Calculated properties

LDA gives a sheet of 2H-VS2 (number of layers: 1) a N(E) within ~0.2 eV of E_F of 0.982 states/eV per atom and a largest atomic spin magnetic moment of 0.000 Bohr magnetons.
r2SCAN gives the (0001) face of Ni2InGa2 [P-3m1, No. 164] (9.7 Å thick) a N(E) within ~0.2 eV of E_F of 0.334 states/eV per atom.
PBEsol predicts that a (110) film of HfTiMoNi (thickness: approx. 9 Å) has a N(E) within ~0.2 eV of E_F of 0.865 states/eV per atom.
HSE06 gives the (100) face of Ti4Nb4Zn [I4/mmm, No. 139] (4.7 Å thick) a N(E) within ~0.2 eV of E_F of 0.893 states/eV per atom.
HSE12s predicts that the (110) surface of Sc5SiS4 [I4/m] (17.5 Å film) has a N(E) within ~0.2 eV of E_F of 0.372 states/eV per atom.
HSE06 predicts that the (10-11) face of AlB2-type MgB2 (6.3 Å thick) has a N(E) within ~0.2 eV of E_F of 0.283 states/eV per atom.
PBEsol gives the (100) surface of LaCuAuGe2 [I-4m2] (8.5 Å film) a N(E) within ~0.2 eV of E_F of 0.445 states/eV per atom.
PBEsol predicts that the (010) face of Ca2Ni [Pnma, No. 62] (3.9 Å thick) has a N(E) within ~0.2 eV of E_F of 0.803 states/eV per atom.
EV93 predicts that the (101) face of TaV5W4 [P4/mmm, No. 123] (9.0 Å thick) has a N(E) within ~0.2 eV of E_F of 1.027 states/eV per atom.
r²SCAN+SOC gives the (11-20) face of NaZrS2 [R-3m, No. 166] (7.2 Å thick) a N(E) within ~0.2 eV of E_F of 0.354 states/eV per atom.
r2SCAN predicts that BaHfAu2Ga2 [P-6m2] has a N(E) within ~0.2 eV of E_F of 0.449 states/eV per atom.
mBEEF predicts that the (100) face of BaAg2Al2 [I4/mmm, No. 139] (6.7 Å thick) has a N(E) within ~0.2 eV of E_F of 0.393 states/eV per atom.
HSE12s predicts that the (100) face of SrLa5Ag6 [Cmmm, No. 65] (8.0 Å thick) has a N(E) within ~0.2 eV of E_F of 0.871 states/eV per atom.
r2SCAN predicts that the (010) face of Ag4CuIn [Amm2, No. 38] (7.4 Å thick) has a N(E) within ~0.2 eV of E_F of 0.316 states/eV per atom.
HISS predicts that AuAg2Sn [I-4m2] has a N(E) within ~0.2 eV of E_F of 0.181 states/eV per atom and a mean magnitude of the group velocity on the Fermi surface of 12.73 10⁵ m/s.
HSE06 predicts that the (100) face of MgAuZn2 [I-4m2, No. 119] (6.1 Å thick) (remark: doubtful) has a N(E) within ~0.2 eV of E_F of 0.340 states/eV per atom.